[DFT (r2SCAN)] Sc₄Au₃In (space group R-3m), neutral Va_Au defect (14-fold site), 32-atom simulation cell, with respect to the elemental phases: formation energy = 2.28 eV